| Compound | Symmetry | System | Functional | Remark | Result |
|---|---|---|---|---|---|
| Pd2NiAu(110) surface | P4/mmm, No. 123 | 5.9 Å thick | PBEsol | - | density of states within about 0.2 eV of the Fermi level 1.342 states/eV per atom; spin polarisation near the Fermi level -65.16 %; largest spin moment on one atom 0.978 μB |
| UCu2P2(11-20) surface | P-3m1, No. 164 | 7.7 Å thick | r2SCAN | - | density of states within about 0.2 eV of the Fermi level 0.661 states/eV per atom; spin polarisation near the Fermi level 35.02 %; largest spin moment on one atom 2.516 μB |
| CoNi2Cu2Al5 | P4mm | (110) surface, 8.2 Å film | r2SCAN | - | density of states within about 0.2 eV of the Fermi level 0.354 states/eV per atom; largest spin moment on one atom 1.206 μB |
| face-centered cubic Al | - | - | rSCAN | - | density of states within about 0.2 eV of the Fermi level 0.367 states/eV per atom; mean Fermi velocity 14.87 10⁵ m/s |
| LaO3(001) surface | Cmcm, No. 63 | 6.2 Å thick | HSE06 | - | density of states within about 0.2 eV of the Fermi level 0.224 states/eV per atom |
| Sc4NiCu3(110) surface | P4/mmm, No. 123 | 11.2 Å thick | PBEsol | - | density of states within about 0.2 eV of the Fermi level 0.835 states/eV per atom |
| Mg4In4Sn(001) surface | I4/mmm, No. 139 | 6.6 Å thick | PBEsol | doubtful | density of states within about 0.2 eV of the Fermi level 0.532 states/eV per atom |
| Ca3CuN2O | P4/mmm, No. 123 | - | HISS | - | density of states within about 0.2 eV of the Fermi level 0.417 states/eV per atom |